crystal & symmetry & system & method & polar optical phonon (POP) fraction of intrinsic electron scattering at 600 K [%] & AMSET n-type Seebeck coefficient at 10²¹ cm⁻³ and 600 K [μV/K] \\
\hline
Cs$_2$Ni$_3$S$_4$ & Fmmm & temperature: 600, bands: hse06, carriers: electrons, doping: 21 & AMSET (r2SCAN's bands fitted to HSE06's, with spin-orbit coupling) & 98 & -138 \\